r²SCAN+D3(BJ) predicts that HfMo2S6 (P-31m) has a density of states within about 0.4 eV of the Fermi level of 0.514 states/eV per atom.

OFR2 predicts that Si substituting for C (next to 3 Hf and 3 Ta) in V2HfTa2C5 (R3m) (1 in 20) has a density of states within about 0.4 eV of the Fermi level of 0.365 states/eV per atom.

DFT (PBEsol) predicts that a neutral Sr vacancy in Sr2PtZn3Ga4 (P-4m2) (30-atom cell) has a density of states within about 0.4 eV of the Fermi level of 0.438 states/eV per atom.

r²SCAN+rVV10 predicts that AlCu₄In₅Ni₄ (Amm2) has a density of states within about 0.4 eV of the Fermi level of 0.378 states/eV per atom.

DFT (r2SCAN) gives Zr substituting for V (site 2 of 2) in V4InC2Sb (P-6m2) (1 in 16) a density of states within about 0.4 eV of the Fermi level of 0.703 states/eV per atom.

DFT (r2SCAN) gives CoPt₄ (I4/mmm) a density of states within about 0.4 eV of the Fermi level of 1.070 states/eV per atom, a spin polarisation near the Fermi level of -25.99 % and a largest spin moment on one atom of 2.239 μB.

DFT (PBEsol) gives Sb substituting for Mo in SrMoF6 (R-3) (1 in 4) a density of states within about 0.4 eV of the Fermi level of 0.427 states/eV per atom, a spin polarisation near the Fermi level of 89.52 %, a net spin moment of the cell of 5.003 μB and a largest spin moment on one atom of 1.005 μB.

r²SCAN-L predicts that a neutral scandium antisite on the zinc site in Al₂PdSc₄Zn (R3̄m) (32 atoms/cell) has a density of states within about 0.4 eV of the Fermi level of 0.812 states/eV per atom.